{"formula": "CdInAsS", "sg": "R3m", "xc": "r2SCAN", "theoretical E_g^dir [eV]": 0.523}